Calculated properties

triclinic NiSeO2 (space group #1)
functional: r2SCAN+U
electron effective mass at 18° from the normal to the bc plane: 1.0 m₀
me* (24° from [1−10]): 2.1 m₀
effective mass of electrons at an angle of 19° to the crystallographic c axis: 9.5 m₀

trigonal Np2H2TeS (space group #164)
functional: r2SCAN
NN Np–H separation: 2.31 angstrom
NN Np–S separation: 2.96 angstrom
NN H–Te separation: 3.16 angstrom

orthorhombic Ba3Au3Zn8 (space group #71)
functional: r2SCAN
imaginary part of the interband dielectric function at 3 eV: 9.9
imaginary part of the interband dielectric function at 5 eV: 5.0

monoclinic CaZn3O4 (space group #8)
functional: r2SCAN
mean Bader atomic volume of calcium: 12.4 Å^3
mean Bader atomic volume of zinc: 11.3 Å^3
mean Bader atomic volume of oxygen: 14.5 Å^3

Tl2(SeO3)3 (space group P21/c)
functional: r2SCAN + SOC
VB spin splitting: 0.00 meV
VB spin-splitting coefficient α: 0.00 eV Å
conduction-band spin splitting: 0.00 meV
conduction band spin splitting parameter αc: 0.00 eV Å

trigonal Fr3Sb5O9 (space group #157)
functional: r2SCAN+rVV10
Vzz(Fr): 5.52 ×10²¹ V/m²
quadrupole asymmetry parameter for francium: 0.38

Ag5Zn4Ga2 (space group C2/m)
functional: r2SCAN
volume per atom: 15.9 Å^3/atom

tetragonal IrZnGe (space group #129)
functional: r2SCAN
volume-specific absorption cross-section σ_abs/V of a small sphere in H₂O (400–700 nm): 12 μm²/μm³
volume-specific absorption cross-section σ_abs/V of a small sphere in H₂O (700–1350 nm): 8.1 μm²/μm³

Fr3H2F (space group Immm)
functional: r2SCAN+rVV10
conduction-band density-of-states effective mass: 2.1 m₀
effective density of states in the conduction band at 300 K: 7.6e+19 cm^-3
energy distance from the lowest conduction band to the next: 0.51 eV
effective mass of a hole (m*h): 1.2 m₀
density of states effective mass of holes: 2.5 m₀
effective density of states at the valence band edge at 300 K: 9.7e+19 cm^-3

triclinic Co(SO4)F (space group #2)
functional: r2SCAN+U
linear pressure coefficient of Eg: 15.8 meV/GPa
theoretical V(dE_g/dV): -0.96 eV
theoretical direct band gap deformation potential ∂Eg,dir/∂ln V: -0.96 eV
volume dependence of the magnetic moment, ∂ln m/∂ln V: -0.05
modulus of hydrostatic compression: 60.8 GPa

CuGaTiSe3 (space group Cmcm)
functional: r2SCAN
lightness in the CIE L*a*b* color space: 72
redness (a*): -1
CIELAB b* (+ yellow, − blue): 7
chroma (C*ab): 7

Sr2Pt3ZnGa4 (space group P-4m2)
functional: r2SCAN
Fermi-level density of states: 0.46 per eV per atom

triclinic Ba4La3F17 (space group #1)
functional: r2SCAN
theoretical band gap: 6.60 eV

AuSb2O6 (space group P21/c)
functional: r2SCAN
Vzz(Sb): 6.62 ×10²¹ V/m²
quadrupole asymmetry parameter for antimony: 0.45
size of the Sb NMR quadrupolar coupling CQ: 86.9 MHz
max. NQR freq. (Sb): 25.1 MHz

orthorhombic Sr5SiSb2 (space group #62)
functional: r2SCAN+rVV10
mean Bader atomic volume of strontium: 23.0 Å^3
mean Bader atomic volume of silicon: 52.5 Å^3
mean Bader atomic volume of antimony: 58.2 Å^3

La5Si2B8 (space group P4/mbm)
functional: r2SCAN
volume per atom: 16.7 Å^3/atom

monoclinic C10H20N2NiS4 (space group #14)
functional: r2SCAN+rVV10
NN H–C separation: 1.09 angstrom
NN N–C separation: 1.32 angstrom
NN C–S separation: 1.72 angstrom
NN Ni–S separation: 2.19 angstrom

orthorhombic calcium stannate (space group #74)
functional: r2SCAN
E_f: -2.47 eV atom⁻¹

monoclinic C10H16O2 (space group #4)
functional: r2SCAN + SOC
VB spin splitting: 1 meV
conduction-band spin splitting: 0.00 meV

monoclinic Co(SO4)2 (space group #12)
functional: r2SCAN+U+rVV10
hole effective mass at 13° from the c axis: 6.2 m₀
hole effective mass at 13° from the a* axis: 21 m₀
hole mass along the b-axis: 28 m₀

monoclinic AgTa2Te4 (space group #6)
functional: r2SCAN+rVV10
modulus of rigidity: 26.4 GPa
modulus of elasticity in tension: 68.9 GPa
Poisson's ratio (μ): 0.31
theoretical density: 9.06 g/cm^3
modulus of hydrostatic compression: 58.0 GPa
universal elastic anisotropy index: 1.4

hexagonal Cs3Mo2O7Br (space group #194)
functional: r2SCAN + SOC
VB spin splitting: 0.00 meV
VB spin-splitting coefficient α: 0.00 eV Å
conduction-band spin splitting: 0.00 meV
conduction band spin splitting parameter αc: 0.00 eV Å

TaNiPt (space group Ama2)
functional: r2SCAN
44 component of the elastic stiffness tensor in Voigt notation: 89.8 GPa
55 component of the elastic stiffness tensor in Voigt notation: 93.3 GPa
66 component of the elastic stiffness tensor in Voigt notation: 30.7 GPa

CF-type monocalcium aluminate
functional: r2SCAN
number of 3p electrons per aluminum atom in filled states: 0.7
occupied Al 3p band centre relative to the VBM: -3.52 eV
number of 2p electrons per oxygen atom in filled states: 5.2
occupied O 2p band centre relative to the VBM: -2.33 eV